At the ωB97X-D3(BJ) level, gaseous TaCl2(NMe2)⁺ (doublet, cation of: dichloro(dimethylamido)tantalum) shows a r(Ta-Cl) (center to ligand) of 2.231 Å, a Ta–N interatomic distance of 1.884 Å, a ∠Cl–Ta–Cl of 125 degrees and a θ_Cl-Ta-N of 117 degrees.